Computed values

fluorinated monoclinic ZrO2(-111), with 18.0 F per nm², reaction Zr(SCH3)2* + F* + CH3SH(g) → Zr(SCH3)3* + HF(g) at a top Zr atom (originally bonded to 6 F; already out on the surface, 6.4 Å from its lattice site), in a rebuilt form of the surface, 1.33 nm² cell | ωB97M-V//r2SCAN+rVV10 (remark: not checked against measurements; a state may be metastable; includes a rearrangement of the surface; the surface has many rebuilt forms, and lower ones may exist; the surface is metastable, as it has a lower form) | reaction energy of the ligand's uptake 0.85 eV